At the r2SCAN meta-GGA level, a zirconium vacancy in ZrAl [#63] (remark: not checked against measurements; its lowest form is Al vacancy plus Al on Zr's site; uses lower magnetic states in which it wasn't relaxed) shows a migration volume ΔVm along [010] of -0.6 Å^3, a Vineyard prefactor for migration along b of 21 THz and an unstable-mode frequency (magnitude) at the saddle point for diffusion along the b axis of 2.7 THz.